First-principles data

Task: estimate the LDA result for layered hexagonal (held flat) GaN with Sc on 41.7% of the cation sites (clamped to the wurtzite phase's (0001) plane at -2% biaxial strain, one quasi-random Ga28Sc20N48 cell) (remark: not checked against measurements).
Answer: a 3.237 Å and c lattice parameter 4.856 Å